Calculated properties

## HfCr2In [P4/mmm]
PET-OMat-S (machine-learned potential) results
remark: not the ground state
compression modulus: 105 GPa

## CTe2 [Cmce], pressure: 4 GPa
HSE06+D3(BJ) results
compression modulus: 21 GPa

## Rb2CaF2I2 [I4/mmm]
r²SCAN results
compression modulus: 21 GPa

## Ca2TaPt4Si3 [P-4m2]
HSE results
compression modulus: 147 GPa

## MgMnCo2 [R-3m]
PET-OMat-S (machine-learned potential) results
compression modulus: 126 GPa

## MgSc3Pt2 [P4/mmm]
GGA-PBEsol results
compression modulus: 91 GPa

## NbNiSi [Imm2]
SevenNet-0 (machine-learned potential) results
compression modulus: 172 GPa

## Cd2InSbO6 [R3], in the Mg2InSbO6 lattice
GGA-PBEsol results
compression modulus: 267 GPa

## Ta3CrAl2C2 [P3m1]
HISS results
compression modulus: 214 GPa

## Nb5Sn3C [P63/mcm]
SevenNet-0 (machine-learned potential) results
compression modulus: 125 GPa

## VMnPd6 [P4/mmm], pressure: 10 GPa
SevenNet-l3i5 (machine-learned potential) results
compression modulus: 203 GPa

## FeNiCu2 [I-4m2]
MACE-MPA-0 (machine-learned potential) results
compression modulus: 169 GPa

## CdMg3S3Te [R3m]
GGA-PBEsol results
compression modulus: 52 GPa

## CsMg2Cd2As3 [Pmmm]
GGA-PBEsol results
compression modulus: 30 GPa

## RbKCdTe [F-43m]
GGA-PBEsol results
compression modulus: 16 GPa

## SnSb [R3m]
rVV10 results
compression modulus: 30 GPa

## CaLaPTe [R3m]
DFT-LDA results
compression modulus: 59 GPa

## CaRuCuSi2 [F222], F222 order
MACE-MPA-0 (machine-learned potential) results
compression modulus: 101 GPa

## BaCa3Mg4Bi4H4 [I4mm]
GGA-PBEsol results
compression modulus: 38 GPa

## Zr5Cu2Al [I4/mmm]
PET-OMat-S (machine-learned potential) results
compression modulus: 101 GPa

## Ta10Nb3 [P-1]
PET-MAD-S 1.6 (machine-learned potential) results
compression modulus: 128 GPa

## CuIn3P2Te2 [P-4m2]
r²SCAN results
compression modulus: 58 GPa

## TiTa2Al2 [P4/mbm]
SevenNet-l3i5 (machine-learned potential) results
compression modulus: 155 GPa

## CdHg3Se3Te [Amm2]
GGA-PBEsol results
compression modulus: 49 GPa